formula & system & method & remark & result \\
\hline
clean Si(001)-(2×1) & reaction Si3H8(g) → Si3H7* + H* (dissociative adsorption) at neighbouring atoms of two dimers in one row (bare Si and bare Si), surface supercell of 2.36 nm² & RPBE//r2SCAN+rVV10 & not checked against measurements & precursor-state adsorption energy before reaction (negative = bound) 0.18 eV; energy of the product at the best site found, relative to the separated reactants -1.36 eV \\
a-Ga-Zn-O (cation ratio Ga:Zn = 1:2) & Ga atom (bonded to 4 O; 3.08 Å from the defect) at an O vacancy (charge 0; the missing O was bonded to 1 Ga and 2 Zn; nearest metals Ga at 1.5 Å, Zn at 1.6 Å, Zn at 2.0 Å, Ga at 3.1 Å and Zn at 3.6 Å) & r²SCAN & not checked against measurements; a learned potential made the glass; with the core hole its sign may differ & initial-state ΔBE(Ga 1s) vs. the Ga mean in the defect-free film 0.03 eV; Ga 1s BE shift (initial state only, same atom, defective minus pristine) -0.14 eV \\
polar orthorhombic (Pca21) Hf0.5Zr0.5O2 with Ce on 6.25% of the cation sites & (001) film at -1% biaxial strain, one quasi-random Hf15Zr15Ce2O64 cell, single domain, axis 1 the long one and 3 along the polarization as counted from fluorite & r2SCAN+rVV10 & not checked against measurements & elastic constant C44 92 GPa; elastic constant C55 95 GPa; elastic constant C66 136 GPa \\
one Ni atom on free-standing monolayer 1T-PtSe2 with two Se vacancies, one in each face and as close as they can be & at the transition state for passing through & r2SCAN+rVV10 & - & deformation energy of the sheet 0.25 eV \\